Simulation summary

BaAl<sub>4</sub> (100) [I4/mmm], d<sub>slab</sub> = 9.2 Å
functional: PBE
surface formation energy: 0.78 J/m2

BiPd (10-10) [P6<sub>3</sub>/mmc], d<sub>slab</sub> = 11.1 Å
functional: PBE
remark: doubtful: it includes the strain energy of another functional's geometry
surface formation energy: 0.63 J/m2

Nb3Mo4 [C2/m], (100) surface, 10.1 Å film
functional: PBEsol
remark: doubtful: it includes the strain energy of another functional's geometry
surface formation energy: 3.37 J/m2

cadmoselite (CdSe), (10-10)-oriented surface, d<sub>slab</sub> = 11.2 Å
functional: optB88-vdW
remark: doubtful: it includes the strain energy of another functional's geometry
surface formation energy: 0.39 J/m2